Computed values

Within PBE0-D3(BJ)//ωB97X-D3(BJ), the gas-phase dissociative ionization e⁻ + AlMe2(CH2tBu) → AlMe2 + CH2tBu⁺ (rearranged) + 2 e⁻ (remark: not checked against measurements) is found to have a thermochemical threshold at 0 K of 9.63 eV.
Within r²SCAN with half a core hole, an O atom (of a hydroxyl; neighbours Ga at 1.90 Å (which has 5 O), Ga at 2.01 Å (6 O); H at 0.969 Å; 0.97 Å from the defect) at interstitial H (charge +1; as a hydroxyl; nearest metals Ga at 2.3 Å, Ga at 2.6 Å, Ga at 2.7 Å, Ga at 2.8 Å and Ga at 2.9 Å) in Ga2O3 in the amorphous phase (1 eV broadening, energy scale calibrated to ZnO's measured peak) (remark: such values missed their lab check; a learned potential made the glass; includes a lasting rearrangement of the glass) is found to have an oxygen K-edge XAS onset (0.25 Mb cross-section threshold) of 534.59 eV, a centroid energy of the O K-edge absorption spectrum between 528 and 548 eV of 540.50 eV, an O K-edge XANES peak energy (peak 1 of 2) of 537.2 eV and an O K-edge photoabsorption peak location (no. 2 of 2) of 541.9 eV.
Within RPBE//PBE0-D3(BJ), the gas-phase reaction BH2OCH(CH2N(CH3)2)(CH3) → CH3CHCHN(CH3)CH3 + BH2OH (remark: not checked against measurements) is found to have an enthalpy change for the reaction at 298 K of 20.6 kJ mol⁻¹.
δ-Ni3Sb (r2SCAN structure, axes a < c < b) was studied in LAK, where its (ρ₀λ)_a, constant mean free path equals 6.80 ×10⁻¹⁶ Ω m², its resistivity–mean free path product for transport along b, constant-λ approximation equals 11.3 ×10⁻¹⁶ Ω m², its resistivity–mean free path product for transport along c, constant-λ approximation equals 8.70 ×10⁻¹⁶ Ω m² and its resistivity × mean free path (constant MFP, based on direction-averaged conductivity) equals 8.56 ×10⁻¹⁶ Ω m².